Calculated properties

1. ruthenium cluster (n = 6) on a bare theta-phase TaN(0001) substrate with an tantalum-terminated surface, most stable three-dimensional or standing geometry: DFT-PBEsol minimum intra-cluster Ru-Ru bond length 2.34 Å, minimum distance to surface Ta atoms 2.43 Å, net atomic charge summed over the cluster, Bader method -2.87 e, net Hirshfeld spin moment of the cluster 0.0 μ_B, metal–support adhesion energy of the whole cluster, with the free cluster held in its adsorbed shape (positive if bound) 22.99 eV
2. Ru_6 cluster adsorbed on Cu(111), minimum-energy surface-parallel geometry: r2SCAN+rVV10 minimum intra-cluster Ru-Ru bond length 2.27 Å, minimum distance to surface Cu atoms 2.47 Å, net atomic charge summed over the cluster, Bader method -0.16 e, net Hirshfeld spin moment of the cluster 3.2 μ_B, metal–support adhesion energy of the whole cluster, with the free cluster held in its adsorbed shape (positive if bound) 12.65 eV
3. Ru3 cluster on a (101)-oriented α-cristobalite SiO$_2$ substrate with an areal density of 4.9 Si-CH$_3$/nm², most stable three-dimensional or standing geometry: r2SCAN+rVV10 minimum intra-cluster Ru-Ru bond length 2.34 Å, minimum distance to surface O atoms 2.40 Å, net atomic charge summed over the cluster, Bader method 0.09 e, net Hirshfeld spin moment of the cluster 7.8 μ_B, metal–support adhesion energy of the whole cluster, with the free cluster held in its adsorbed shape (positive if bound) 1.19 eV
4. supported Ru_4 cluster on a single layer of WSe$_2$, minimum-energy surface-parallel geometry: r2SCAN+rVV10 minimum intra-cluster Ru-Ru bond length 2.29 Å, minimum distance to surface Se atoms 2.39 Å, net atomic charge summed over the cluster, Bader method 0.37 e, net Hirshfeld spin moment of the cluster 0.1 μ_B, metal–support adhesion energy of the whole cluster, with the free cluster held in its adsorbed shape (positive if bound) 2.66 eV
5. Ru_4 cluster adsorbed on Mo(110), most stable three-dimensional or standing geometry: r2SCAN+rVV10 minimum intra-cluster Ru-Ru bond length 2.36 Å, minimum distance to surface Mo atoms 2.41 Å, net atomic charge summed over the cluster, Bader method -1.40 e, net Hirshfeld spin moment of the cluster 2.6 μ_B, metal–support adhesion energy of the whole cluster, with the free cluster held in its adsorbed shape (positive if bound) 13.19 eV
6. 3-atom Ru cluster on TiN(111), with a full layer of O in the places of the next N, and H on one O in three, most stable three-dimensional or standing geometry: r2SCAN+rVV10 (remark: an idealized termination) minimum intra-cluster Ru-Ru bond length 2.30 Å, minimum distance to surface O atoms 2.09 Å, net atomic charge summed over the cluster, Bader method 0.56 e, net Hirshfeld spin moment of the cluster 6.8 μ_B, metal–support adhesion energy of the whole cluster, with the free cluster held in its adsorbed shape (positive if bound) 2.72 eV
7. 2-atom Ru cluster on chlorinated monoclinic HfO2(-111), with 2.3 terminal Cl and 6.9 bridging Cl per nm², lowest-energy isomer located, incl. any surface reaction: r2SCAN+rVV10 (remark: may include a change of the surface itself; it reacts with the surface, and a lower structure may well be missing) minimum intra-cluster Ru-Ru bond length 2.39 Å, minimum distance to surface Cl atoms 2.26 Å, net atomic charge summed over the cluster, Bader method 0.41 e, net Hirshfeld spin moment of the cluster 1.8 μ_B, metal–support adhesion energy of the whole cluster, with the free cluster held in its adsorbed shape (positive if bound) 4.86 eV
8. a 2-atom Ru cluster on bare Ge(100), with buckled dimers (p(2×2)), lowest form found, including any reaction with the surface: r2SCAN+rVV10 (remark: an atom lies within the surface; it reacts with the surface, and a lower structure may well be missing) minimum intra-cluster Ru-Ru bond length 2.96 Å, minimum distance to surface Ge atoms 2.31 Å, net atomic charge summed over the cluster, Bader method -0.80 e, net Hirshfeld spin moment of the cluster 0.0 μ_B, metal–support adhesion energy of the whole cluster, with the free cluster held in its adsorbed shape (positive if bound) 8.86 eV